DFT results

Crystal	Method	Shortest bond from adsorbate O to surface Ru [Å]	Shortest bond from adsorbate C to surface Ru [Å]	Longest C-C bond length within the adsorbate [Å]	C-O bond length within the adsorbate [Å]
cyclo-C(CH<sub>2</sub>CH<sub>3</sub>)(O)CHCHCHCHCH adsorbed on Ru(0001)	rev-vdW-DF2	1.96	2.16	1.55	1.43